Cs2WOBrCl4 in I4mm was studied in SCAN+rVV10 (remark: doubtful: the average over energy may be far from the value at the Fermi level itself, and can even change the other way), where its density of states within about 0.4 eV of the Fermi level equals 0.298 states/eV per atom.

Within GGA-PBEsol, substitutional Ti on the vanadium site (site 2 of 3) in V-Ir compound V₇Ir in I4/mmm (on 1 of 28 sublattice sites) is found to have a density of states within about 0.4 eV of the Fermi level of 1.013 states/eV per atom.

Ti5Si3 in P63/mcm was studied in LDA (VWN), where its density of states within about 0.4 eV of the Fermi level equals 0.727 states/eV per atom.

Zr2Cu2P3 in P-1 was studied in MS-PBEl, where its density of states within about 0.4 eV of the Fermi level equals 0.351 states/eV per atom.

RuBiO4 in P21/c was studied in r2SCAN meta-GGA, where its density of states within about 0.4 eV of the Fermi level equals 0.593 states/eV per atom.

Within GGA-PBEsol, substitutional Ga on the Cd site in Pr-Ni-Cd compound PrNi₄Cd in F4̄3m (on 1 of 4 sublattice sites) is found to have a density of states within about 0.4 eV of the Fermi level of 1.721 states/eV per atom, a spin polarisation near the Fermi level of 65.87 %, a net spin moment of the cell of 4.714 μB and a largest spin moment on one atom of 1.627 μB.

Within AM05, substitutional B on the C site (site 2 of 3) in Mo₄C₃Si in Pmm2 (dopant: B, 16.7%) is found to have a density of states within about 0.4 eV of the Fermi level of 0.440 states/eV per atom.

Within HISS, substitutional I on the Se site in ordered YTe₀.₅Se₀.₅ in P6₃/mmc (on 1 of 8 sublattice sites) is found to have a density of states within about 0.4 eV of the Fermi level of 0.322 states/eV per atom.

Substitutional Pb on the Sn site (site 3 of 3) in Bi₂Sn₃As₆ (bismuth tin arsenide) in Cm (on 1 of 9 sublattice sites) was studied in rev-vdW-DF2, where its density of states within about 0.4 eV of the Fermi level equals 0.284 states/eV per atom.

Within r2SCAN meta-GGA, neutral antisite Ni on the Co sublattice (next to 5 Si and 3 Ti) in TiCo₂NiSi₅ (titanium cobalt nickel silicide) in P3m1 (36-atom supercell) is found to have a density of states within about 0.4 eV of the Fermi level of 0.349 states/eV per atom.

V2GaC in P63/mmc was studied in r2SCAN meta-GGA, where its density of states within about 0.4 eV of the Fermi level equals 0.560 states/eV per atom.

Within HSE06 hybrid DFT, the Pt-Ag compound Pt₁₃Ag₃ in P6̄m2 is found to have a density of states within about 0.4 eV of the Fermi level of 0.745 states/eV per atom.